{"compound": "N diffusion along the coincidence interface of Rh(111) with N-terminated WC-type TaN(0001)", "system": "16:13 coincidence cell, rotation angle 13.9°, TaN strained by 1.5% and 1.5%", "method": "RPBE", "remark": "the same calculation in r2SCAN missed its lab check; an idealized interface", "energy of the substitutional N above the most stable state of N there [eV]": 0.00, "energy of the interstitial N above the most stable state of N there [eV]": 0.12}
{"compound": "N diffusion along the coincidence interface of Mo(110) with TiN(001)", "system": "12:10 coincidence cell, rotation angle 26.2°, TiN strained by -1.9% and -4.1%", "method": "r²SCAN", "remark": "this method missed its lab check; an idealized interface", "energy of the substitutional N above the most stable state of N there [eV]": 1.22, "energy of the interstitial N above the most stable state of N there [eV]": 0.00}
{"compound": "N diffusion along the Σ7 (321)[-111] symmetric tilt grain boundary in fcc Ir", "method": "r²SCAN", "remark": "this method missed its lab check", "energy of the substitutional N above the most stable state of N there [eV]": 0.55, "energy of the interstitial N above the most stable state of N there [eV]": 0.00}
{"compound": "N diffusion along the coherent interface of Ir(111) with Ru(0001)", "system": "CSL-type match of 1:1 surface cells, in-plane rotation 0°, Ru strain 0.5% and 0.5%", "method": "RPBE", "remark": "the same calculation in r2SCAN missed its lab check; an idealized interface", "energy of the substitutional N above the most stable state of N there [eV]": 0.98, "energy of the interstitial N above the most stable state of N there [eV]": 0.00}